Calculated properties

At the SevenNet-l3i5 (machine-learned potential) level, WTaC$_2$ in P4/mmm (under biaxial strain of -1.2% in the (001) plane) (remark: without LO-TO splitting) shows a highest phonon wavenumber at q = 0 (without LO–TO splitting) of 490 1/cm.
According to r2SCANh, ScGe$_2$SbSe$_5$ in P3m1 (under biaxial strain of -1.5% in the (0001) plane) has a calculated E$_g$ (direct) of 1.175 eV.